Simulation summary

Calculations on the etch step (*Ge)2(*GeH)Ge(SH) + HBr(g) → (*Ge)2GeBr(SH) + *GeH2 (HBr breaking the Ge-Ge dimer bond) on half-SH, half-H terminated Ge(100)-(2×1) surface (one of each per dimer, every SH on the same side of the row) (site Ge starting with bonds to S at 2.26 Å and to Ge at 2.45, 2.46, 2.50 Å, 1.28 nm² cell) with transition-state theory on RPBE//r²SCAN+rVV10 (remark: r2SCAN+rVV10 missed its lab check on barriers; a lower path may exist) yield a log10 of the rate per vacant site in s⁻¹ for barrier crossing from the gas phase, 1 Torr and 25 °C of -21.3, a log10 of the rate per vacant site in s⁻¹ for barrier crossing from the gas phase, 1 Torr and 250 °C of -11.0 and a log10 of the rate per vacant site in s⁻¹ for barrier crossing from the gas phase, 1 Torr and 600 °C of -5.3.
With LDA, we obtain for wurtzite Zn0.67Mg0.33O with Sc on 12.5% of the cation sites and compensating vacancies on 6.25% of the cation sites (stress-free, one quasi-random Zn23Mg16Sc6O48 cell, single domain) (remark: the same calculation in r2SCAN+rVV10 missed its lab check; uncertain, as one strain is very soft; functionals disagree widely) a d33 piezoelectric coefficient of 345.0 pm/V.
Calculations on the point defect Sn_As in zinc blende gallium arsenide (F-43m, #216) (charge 0, spin 1/2, about C1 symmetry, nucleus: Sn with 4 Ga at 2.54 to 2.65 Å, part of the defect and with the most spin) with HSE06 (remark: probably depends on the cell's size; sensitive to the k-mesh; rough, as it's sensitive to the k-mesh; the isotropic part lacks core polarization) yield an isotropic ¹¹⁹Sn hyperfine coupling constant A_iso of 185 MHz and a ¹¹⁹Sn dipolar hyperfine coupling T (A∥ = a_iso + 2T) of -239 MHz.
With r2SCAN, we obtain for one impact of a neutral 35 eV Ar atom on O/Mo(110) (2×1), θ = 0.5 ML, threefold-hollow adsorption (along the surface normal, aiming point 0.1 Å from the uppermost Mo atom, trajectory missing O 1.1 Å above the top by 1.77 Å and O 1.1 Å above the top by 1.78 Å, 0 K slab, at the instant of maximum force on the projectile) (remark: not checked against measurements; one trajectory, not a mean) a relative potential energy (reference: substrate at rest, projectile far from the surface) of 24.15 eV.